Simulation summary

We ran HSE06 on r2SCAN geometries on an In atom (bonded to 6 O; 2.64 Å from the defect) at an O vacancy holding two H (charge +2; as one H on metal and a hydroxyl; the missing O was bonded to 2 In, 1 Ga and 1 Zn; nearest metals Ga at 1.7 Å, Zn at 2.0 Å, In at 2.6 Å, In at 2.9 Å and Ga at 3.1 Å) in InGaZnO₄ in a low-density amorphous state at 5.53 g/cm³ (remark: such values missed their lab check, which had only other elements; a learned potential made the glass) and found that its ¹¹⁵In C_Q is -479 MHz. We ran r²SCAN on an In atom (bonded to 6 O; 3.77 Å from the defect) at interstitial H (charge -1; as a hydroxyl; nearest metals In at 2.6 Å, In at 2.7 Å, In at 2.7 Å, In at 2.8 Å and In at 2.9 Å) in amorphous In-Ga-Zn-O (In:Ga:Zn = 10:1:1) (remark: such values missed their lab check, which had only other elements; a learned potential made the glass; it may ionize in a larger cell; metals trap two of the electrons, and in HSE06 such forms are almost never as stable as charge +1) and found that its ¹¹⁵In C_Q is 175 MHz and its asymmetry parameter of the nuclear quadrupole interaction is 0.49.